First-principles data

Formula & Case & Method & Remark & Integrated s spin density within the atom's PAW sphere [electrons] & Atomic p spin population (PAW sphere) [electrons] \\
\hline
amorphous Ga-Zn oxide (Ga:Zn = 5:1) & O atom (neighbours Ga at 1.84 Å (which has 5 O), Ga at 1.85 Å (3 O), Zn at 2.04 Å (5 O); 3.39 Å from the defect) at an O vacancy holding two H (charge +1; as H2; the missing O was bonded to 3 Ga; nearest metals Ga at 1.7 Å, Ga at 2.6 Å, Ga at 2.8 Å, Ga at 2.9 Å and Ga at 3.4 Å) & r2SCAN meta-GGA & a learned potential made the glass; this form is never the stable one in HSE06 & 0.007 & 0.064 \\